Crystal; Symmetry; Case; Functional; Remark; Result
CC(O)CCHO on Ir(100); -; -; optB88-vdW//rev-vdW-DF2; the same calculation in rev-vdW-DF2 missed its lab check; E_f [CH₄(g)/H₂O(g)/H₂(g) reference] 4.91 eV
gas-phase addition MoO2Cl2 + SiCl(CH3)3 → MoO(Si(CH3)3(O))Cl3; -; -; ωB97X-D3(BJ); -; "ΔS_rxn at 298 K and 1 bar -173.1 J/(mol K); reaction zero-point energy change ΔE_ZPE 4.2 kJ/mol"
theta-Al₂O₃; -; silicon–hafnium complex (Si_Al–Hf_Al), charge +1, spin 1/2, on the Al site with 4 O at a mean 1.77 Å and the Al site with 6 O at a mean 1.93 Å, about Cs symmetry, nucleus: O with 3 Al at 1.78 to 1.84 Å, 3.14 Å from the atom with the most spin; HSE06; this charge is never the stable one; "smallest-magnitude principal value of the ¹⁷O hyperfine tensor -90.2 MHz; oxygen-17 hyperfine interaction tensor eigenvalue with the middle absolute value -91.3 MHz; ¹⁷O principal hyperfine coupling constant (largest in magnitude) -120 MHz; core-polarization contribution to the ¹⁷O isotropic hyperfine coupling constant 5.93 MHz"
crystalline FeF₃; R-3c; etch reaction FeF3(s) + 2 HCl(g) → FeFCl2(g) + 2 HF(g); rev-vdW-DF2//r2SCAN+rVV10; only r2SCAN+rVV10 has a lab check's verdict; overall energy of reaction per atom etched 1.56 eV